Computed values

## Ti2Ni3Cu (space group P-3m1), (11-20) surface, 4.1 Å film
optB86b-vdW results
vacuum work function: 4.40 eV